Simulation summary

Q: What does RPA@r2SCAN give for Ti4Si3Ge (space group No. 8)?
A: The formation energy from the elements is -0.66 eV atom⁻¹.